First-principles data

compound  space group  case  functional  remark  result
SrCo2H6  P-31m  -  r²SCAN  -  atomic volume 9 Å3/atom
KNi2Te2  I4/mmm  -  r2SCAN+rVV10  the magnetic order is undecided  net magnetic moment μ 0.0 μ_B/atom
Mg3Au  I4/mmm  -  PBEsol  -  formation energy per atom -0.3 eV atom⁻¹
Ag2FeO3  C2  -  r²SCAN  -  atomic volume 13 Å3/atom
CsMn2Cl6  P-1  -  r2SCAN+rVV10  -  formation energy per atom -1.7 eV atom⁻¹
HfSnO4  P21212  -  r2SCANh  -  formation energy per atom -2.8 eV atom⁻¹
YMgAu2  Fm-3m  -  r²SCAN  -  crystallographic density Dx 10.27 g/cm3; atomisation energy per atom 3.98 eV atom⁻¹; DOS at EF 0.47 per eV per atom
Rb4S3  Pmmm  -  r2SCAN+rVV10  -  atomic volume 39 Å3/atom
Ca2Pt2Zn  C2/c  -  r²SCAN  -  crystallographic density Dx 8.44 g/cm3; decomposition energy (negative if stable) 8 meV atom⁻¹; atomisation energy per atom 4.34 eV atom⁻¹; DOS at EF 0.34 per eV per atom
Mo2H  P-3m1  -  r²SCAN  -  formation energy per atom 0.2 eV atom⁻¹
WMoB  Cmcm  (111) surface  r²SCAN  -  workfunction 4.9 eV
MnRhPdAs  P4/nmm  -  r²SCAN  -  crystallographic density Dx 9.55 g/cm3; decomposition energy (negative if stable) 171 meV atom⁻¹; atomisation energy per atom 4.28 eV atom⁻¹; DOS at EF 0.68 per eV per atom